r²SCAN predicts that La4Bi2O in I4/mmm has a ρ of 7.78 g/cm^3, an energy relative to competing phases of 87 meV/atom, an energy of cohesion of 4.89 eV per atom and a DOS at the Fermi level of 0.60 per eV per atom.
r²SCAN predicts that CuAuGa2O4 in P-6m2 has an energy separation to the next conduction band at the CBM of 1.70 eV, a minimum VB1–VB2 splitting over states near the VBM of 0.20 eV, a smallest principal effective mass of holes of 0.49 m0, an effective hole mass m_h* along the direction of largest mass of 29.05 m0, a depth of the highest opposite-spin valence state below the valence band maximum of 0.00 eV and a separation ΔE between the top valence band and the next lower band at the hole band edge of 0.30 eV.
RPBE predicts that the (0 0 1) Nb7B4C4 surface in Immm has an adsorption energy of intact H2O (RPBE) of -0.26 eV.
r²SCAN predicts that FeGaO4 in P21/c has a calculated band gap E_g of 0.5 eV.
r²SCAN predicts that the (1 1 4) LaSc2Si4 surface in Immm has a surface energy σ of 1.1 J/m².
r²SCAN predicts that Mg2Pd5Sn in Pbam has a net spin moment of 0.0 μ_B/atom.
r²SCAN gives HfTiRh2 in P4/mmm a calculated band gap E_g of 0.0 eV.
r²SCAN gives Sc8Al7CrF48 in R-3 (remark: the magnetic order is undecided) a largest atomic magnetic moment of 2.38 Bohr magnetons, a saturation magnetization of 0.04 T and an energy gain of the FM state over the most stable alternative spin configuration of 0.0 meV per magnetic atom.
r²SCAN gives Ti5Se4 in I4/m a ΔH_f of -1.2 eV per atom.
rev-vdW-DF2 predicts that BaCu in P63/mmc has a V/N of 35 A^3/atom.
r²SCAN gives the (100) surface of ScZr5N4 in C2/m a vacuum work function of 3.3 eV.
r²SCAN gives AuZnAl in Fddd a shear modulus μ of 18 GPa and an E-modulus of 50 GPa.